Calculated properties

* InSb2Se [P-1], (010) surface, 20.9 Å film: sX-LDA ionization energy 5.23 eV